Calculated properties

the study of a defect (r2SCAN, against HSE06's band edges, with one trapped carrier's self-interaction removed) predicts that Ca on Y's site in K2NaY2(AsO4)3 (space group I41/acd) has a defect's formation energy in mid-gap, under the growth that favours it of 0.54 eV. DFT (r2SCAN) gives the (100) surface of Zn (space group Fm-3m) a work function of 4.15 eV. Experimentally, Zn (P63/mmc) has a work function of 4.2 eV (photoelectric emission). DFT (r2SCAN) predicts that LiPt3 (space group Pm-3m, no. 221) has a shear modulus of 92 GPa and a Young's modulus of 241 GPa. r2SCAN+U predicts that MgNiCrO4 (space group P4_122, no. 91) has a formation energy of -2.10 eV/atom.